Simulation summary

When *Ni(CH2CHCH2)2 → *Ni(CH2CHCH2) + *CH2CHCH2 on the Al-terminated (100) facet of NiAl is calculated with RPBE//rev-vdW-DF2 (remark: the top lies below the separated reactants or products), the reaction barrier measured from the adsorbed reactant is -0.11 eV and the transition-state energy relative to the gas-phase reactant is -2.23 eV.